HSE06@PBE gives AlPO4 (P6422) (under biaxial strain of +2% in the (0001) plane, other dimensions fixed) a calculated bandgap energy of 7.28 eV. Experimentally, unstrained AlPO4 (phase not stated) has an optical gap of 8.1 eV.

HSE06+D3(BJ) predicts that C6H16ClN (P31c) (P = 1 GPa) has a calculated bandgap energy of 7.42 eV.